formula & symmetry & case & theory & remark & result & measured \\
\hline
Pb2HfTaO6 & P4/mmm & +0.5% biaxial strain in the (001) plane & PET-OMAD-S (machine-learned potential) & - & strain energy E$_s$ 0.795 meV per atom; half-trace of the in-plane stress tensor (compression negative) 1.869 GPa & - \\
monoclinic S6 Sn3 Te2 Zr1 & Cm, no. 8 & - & r2SCAN & - & electronic density of states near the Fermi level (within about 0.4 eV) 0.178 states/eV per atom & - \\
tetragonal Co7 Fe8 Pt1 & P4/mmm, no. 123 & - & PBE & - & electronic density of states near the Fermi level (within about 0.4 eV) 0.764 states/eV per atom; spin polarisation near the Fermi level -59.86 %; highest spin magnetic moment among all atomic sites 2.885 Bohr magnetons & - \\
GaAlSb2 & P-4m2 & - & r2SCAN & - & calculated bandgap energy 0.72 eV & - \\
trigonal B1 In1 N1 P1 & P3m1, no. 156 & -1.6% biaxial strain in the (0001) plane & PBEsol & - & average volume per atom 13.3 Å3/atom & - \\
GaN & P63/mmc & - & PET-OMAD-S (machine-learned potential) & - & B$_0$ 215 GPa & GaN (wurtzite, P63mc): bulk modulus 187 GPa (high-pressure X-ray diffraction) \\
Pb2SiC & Cm & - & WC & doubtful & electronic density of states near the Fermi level (within about 0.2 eV) 0.333 states/eV per atom & - \\
trigonal Hf1 S1 Se1 & P3m1, no. 156 & +1% biaxial strain in the (0001) plane & PBE+D3(BJ) & - & calculated bandgap energy 0.67 eV & - \\
Tl2FBr & P4/mmm & - & HSEsol & - & calculated direct gap E$_g$,dir 1.928 eV & - \\
trigonal Ni1 Te2 Zn1 & P$\bar{3}$m1, no. 164 & - & SevenNet-0 (machine-learned potential) & without LO-TO splitting & highest-frequency Γ mode without LO–TO splitting 176 cm⁻¹ & - \\
rhombohedral C7 Si6 Sn1 & R3m, no. 160 & +1% biaxial strain in the (11-20) plane & MACE-MPA-0 (machine-learned potential) & - & average volume per atom 11.5 Å3/atom & - \\
cubic Ag3 C1 Hf1 & Pm$\bar{3}$m, no. 221 & - & LDA & without LO-TO splitting & highest-frequency Γ mode without LO–TO splitting 481 cm⁻¹ & - \\
tetragonal ordered Mg$_{0.5}$Zn$_{0.5}$O & P$\bar{4}$m2, no. 115 & -0.75% biaxial strain in the (001) plane & PBE & - & average volume per atom 12.2 Å3/atom & - \\
trigonal ordered Mg$_{0.25}$Cd$_{0.25}$Zn$_{0.5}$S & P3m1, no. 156 & - & PBEsol & - & calculated bandgap energy 1.47 eV & - \\
Mg2CdZn2O5 & R3m & +1.5% biaxial strain in the (10-10) plane & LDA & - & hole eff. mass (directional harmonic avg.) 0.501 m_0; strain energy E$_s$ 3.154 meV per atom; half-trace of the in-plane stress tensor (compression negative) 2.754 GPa & - \\
monoclinic Al2 Cu1 Ni1 & Cm, no. 8 & - & RPBE & doubtful: it includes the strain energy of another functional's geometry & E$_f$ -0.37 eV/atom & - \\